Computed values

According to MACE-MPA-0 (machine-learned potential), monoclinic Co8Si3Ge (Pm) (uniaxially strained by -1% along [010]) has a V/N of 11 A^3/atom.
At the DFT-PBE level, orthorhombic AgW2 (Fmmm) (uniaxially strained by +0.75% along [100]) shows a V/N of 17 A^3/atom.
At the PBE+D3(BJ) level, trigonal Mo2S3Se (P3m1) shows a V/N of 18 A^3/atom.
According to vdW-DF-cx, vacancy-ordered double perovskite cesium hexachlorostannate(IV) (-1.2% biaxial strain parallel to (001)) has an electron effective mass of 0.52 m_0.
According to DFT-PBEsol, monoclinic ZrGePbO6 (P2) has an a-axis length of 5.831 angstrom, a unit cell dimension b of 6.510 angstrom, a unit cell dimension c of 5.965 angstrom, a density of 3.882 g/cm³, an average nearest-neighbor distance of 1.843 angstrom and a conventional-cell β of 118.1 °.
At the DFT-PBE level, BiNbBr8 (C2/m) shows a calculated bandgap energy of 0.4 eV.
At the EAM (force field) level, monoclinic PtPd2Co (Cm) shows a lowest zone-center optical phonon frequency (negative if imaginary) of 96.26 cm^-1.
At the PET-OMat-S (machine-learned potential) level, rhombohedral CuAg2Co (R3m) (uniaxially strained by -1% along [0001]) shows a strain-induced change in total energy of 0.654 meV atom⁻¹ and a longitudinal stress in uniaxial tension (+) or compression (−) of -1.421 GPa.
At the PBE+D3(BJ) level, hexagonal MoNbS4 (P-6m2) (+1% strain along the [11-20] axis, no transverse cell relaxation) shows an average nearest-neighbor distance of 2.431 angstrom, a minimum first-shell distance around Mo of 2.413 angstrom and a longest Mo bond length in the first coordination shell of 2.421 angstrom.
According to HSE06@PBE, Mg2CdZnS4 (I-42m) (+2.4% biaxial strain in the (001) plane) has a calculated bandgap energy of 3.1 eV.
At the DFT-PBEsol level, orthorhombic Pb3Mg2S4Se (Imm2) (under biaxial strain of +3% in the (001) plane, other dimensions fixed) shows an average nearest-neighbor distance of 2.772 angstrom, a minimum first-shell distance around Pb of 2.838 angstrom and a longest Pb bond length in the first coordination shell of 3.194 angstrom.
At the DFT-PBEsol level, hexagonal Sn4Ru6YLa (P6/mmm) shows a V/N of 19 A^3/atom.